Computed values

Task: estimate the PBEsol on HSE06 geometries result for Ca on Al's site next to a vacancy of N in wurtzite AlN (P63mc) (charge +1, spin 1/2, about Cs symmetry, nucleus: Al with 4 N at 1.87 to 1.93 Å, 2.97 Å from the atom with the most spin, mean of 2 alike) (remark: the isotropic part lacks core polarization).
Answer: ²⁷Al Fermi contact coupling A_iso 9.05 MHz and axial part b of the aluminum-27 hyperfine interaction (A∥ = A_iso + 2b) 0.52 MHz